DFT results

Ge₂NiTb (space group Cmcm) by DFT-r2SCAN → K_0 111 GPa
CuGa₅Se₈ (space group C2) by r2SCAN+rVV10 → shear modulus 29 GPa, elastic modulus (E) 73 GPa
GdTiO3 (space group Pnma) by r2SCAN+U → shear modulus 76 GPa, elastic modulus (E) 200 GPa
Al₂GaN₃ (space group Cmc2₁) by DFT-HSE06 → smallest vertical energy difference, up to 5 eV, between the electron band and the next band near the conduction band edge in HSE06 1.52 eV
N₂SrZr (space group R3̄m) by DFT-HSE06 → calculated direct band gap 1.72 eV, crystal density 5.95 g/cm³
SeTeTi (space group P2₁/m) by HSE06 with spin-orbit coupling → HSE06 energy gap without minus with spin-orbit interaction 0.00 eV
Ca₂GaNi₁₆ (space group R3m), (101̄1) slab by DFT-r2SCAN → surface energy γ 1.75 J/m²
CaMn4Si2 (space group P42/mnm) by DFT-r2SCAN → total magnetic moment per atom 0.00 μB/atom
rhombohedral AlF₃, no spin by DFT-r2SCAN → calculated direct band gap 9.08 eV; vs expt.: AlF3 (R-3c): band gap = 11.0 eV (approximate value)
Ga₄NdNi (space group Cmcm), (010) slab by DFT-r2SCAN → r2SCAN E_ads(H₂S, molecular) -0.83 eV
MgO₆₀Ti₂₄Zn₁₁ (space group Imm2) by DFT-HSE06 → calculated energy gap 4.66 eV
Ba₂₄MoO₃₆Zr₅ (space group P3̄) by DFT-r2SCAN → shear modulus 39 GPa, elastic modulus (E) 100 GPa